Crystal & Symmetry & Method & Result \\
\hline
Au$_{3}$Sn & Cmcm & r²SCAN & cell parameter a 3.679 Å; b 10.75 Å; c lattice constant 8.247 Å; mass density 14.45 g/cc; mean nearest-neighbour (NN) spacing 2.759 Å; average distance d$_{avg}$ from Au to the 8 nearest atoms 2.898 Å \\
MgCd$_{2}$SSe$_{2}$ & Immm & r²SCAN & cell parameter a 3.921 Å; b 5.541 Å; c lattice constant 11.80 Å; mass density 5.687 g/cc; mean nearest-neighbour (NN) spacing 2.727 Å; average distance d$_{avg}$ from Se to the 6 nearest atoms 2.794 Å \\